First-principles data

formula; system; functional; remark; orders of magnitude by which uptake on W(110) is faster than on Si₃N₄ at 150 °C; orders of magnitude by which uptake on W(110) is faster than on Si₃N₄ at 250 °C; orders of magnitude by which uptake on W(110) is faster than on Si₃N₄ at 350 °C
bare W(110) versus amorphous Si₃N₄ with 4.3 NH₂ and 4.3 NH per nm²; "initial uptake of tetrakis(ethylmethylamido)hafnium after the inhibitor aniline (100 Pa; a layer with a one-molecule gap in each cell wherever it stays), at 10 Pa precursor"; transition-state theory on r2SCAN+rVV10 (no better than guessing on published processes); "this method missed its lab check on sticking probabilities; first steps on ideal surfaces, not a film's selectivity; one patch of a glass that a learned potential made; the slab has a lower form; this approach missed its lab check on selectivity; uptake on W(110) may be too high"; 0.3; 1.7; 2.8